Compound; Case; Method; Remark; Result
loss of one H atom from adsorbed CH3CHCH to the Al/Co-terminated CoAl(110) surface, leaving CH3CCH* and H*; -; r2SCAN+rVV10//rev-vdW-DF2; "not checked against measurements; the slab's lower magnetic state isn't used"; reaction energy (each species adsorbed separately) -0.97 eV
gaseous As(SH)⁺; doublet, cation of: (sulfanyl)arsenic; ωB97X-D3(BJ); -; As-S distance 2.072 Å
clean (110) surface of molybdenum; "reaction Ru(PhEt)(Et-chd) → C16H21Ru* + H* (by C-H scission; Ru(PhEt)(Et-chd) = (1-ethyl-1,4-cyclohexadiene)(ethylbenzene)ruthenium), 1.12 nm² supercell, gas pressure 10 Pa"; transition-state theory on optB88-vdW//r2SCAN+rVV10; "r2SCAN+rVV10 missed its lab check on sticking probabilities; crowded by its periodic images"; "log10 of the reverse rate constant in s⁻¹ (250 °C) 6.3; log10 of the reaction probability per collision (250 °C) 0.0"
removal of CO from gaseous Mo(C4H6)(CO)4 to leave Mo(C4H6)(CO)3; ligand: butadiene; ωB97M-V//ωB97X-D3(BJ); not checked against measurements; bond dissociation energy at 0 K 1.26 eV
gaseous Y(NH2)2; name: diamidoyttrium; B2GP-PLYP-D3(BJ)//ωB97X-D3(BJ); not checked against measurements; "vertical ionization energy 5.57 eV; adiabatic ionization energy 5.51 eV; vertical electron affinity 0.68 eV; adiabatic electron affinity 0.75 eV; anion vertical detachment energy 0.73 eV"
the gas-phase dissociation Sn(O2CH)2⁺ → Sn(O2CH) + O2CH⁺ (rearranged); -; ωB97M-V//ωB97X-D3(BJ); not checked against measurements; dissociation energy at 0 K 2.46 eV
R-type MoS2 homobilayer with AbA AbA stacking; 0.5 GPa pressure applied perpendicular to the layers, first letter is the lowest site, anion sites in capitals; HSE06-D3(BJ) on r2SCAN+rVV10 geometries; "not checked against measurements; sensitive to the layer spacing, which this method didn't relax"; energy (enthalpy) relative to AbA BcB stacking 131.84 meV per unit cell
amorphous indium zinc oxide with an atomic In:Zn ratio of 1:1; "Zn atom (bonded to 4 O and 1 H; to 4 O without the defect; 1.82 Å from the defect) at interstitial H (charge -1; as H on metal; nearest metals Zn at 1.6 Å, Zn at 1.8 Å, In at 2.6 Å, In at 2.8 Å and Zn at 3.2 Å)"; r2SCAN; "such values missed their lab check; a learned potential made the glass; usually not the lowest form at this charge; includes a lasting rearrangement of the glass; the sign means little, as η is near 1"; "quadrupole coupling C_Q of ⁶⁷Zn -13.9 MHz; field-gradient asymmetry η 0.98"
decomposition of adsorbed cyclo[C(CH3)CH2CH2CH2CH] to adsorbed cyclo[C(CH3)CH2CH2CHCH] and adsorbed H on Si-terminated PtSi(011) (cell axes b < a < c); -; optB88-vdW//rev-vdW-DF2; not checked against measurements; reaction energy (each species adsorbed separately) -0.02 eV
gas-phase reaction Ir(allyl)(CO)3 → Ir(CO)3 + allyl; -; a collision-limit estimate on ωB97M(2)//PBE0-D3(BJ); not checked against measurements; "log10 of an upper bound on the high-pressure rate constant in s⁻¹ (200 °C) -12.7; log10 of an upper bound on the high-pressure rate constant in s⁻¹ (300 °C) -7.0; log10 of an upper bound on the high-pressure rate constant in s⁻¹ (400 °C) -3.0"
layer of O adatoms on the (100) surface of HfN with mixed Hf-N termination; slab cell with a surface area of 1.03 nm²; rev-vdW-DF2; "the surface itself rearranges; the program warned about an electronic state"; "work function (3.9 per nm²) 4.18 eV; mean Bader charge per adsorbate (3.9 per nm²) -1.22 e"
low quartz (O2Si); vacant O site neighboring a vacant Si site, charge +1, spin 1/2, about C1 symmetry, nucleus: O with 2 Si at 1.71 to 1.72 Å, part of the defect, 2.93 Å from the atom with the most spin; HSE06; this charge is never the stable one; "isotropic ¹⁷O hyperfine coupling a -0.86 MHz; axial ¹⁷O hyperfine coupling b (A∥ = a + 2b) -1.16 MHz; quadrupole coupling eQVzz/h of ¹⁷O -7.97 MHz; field-gradient asymmetry η 0.11; net spin on the atom (in its Voronoi cell) 0.005 electrons; net p spin on the atom (in its PAW sphere) 0.004 electrons"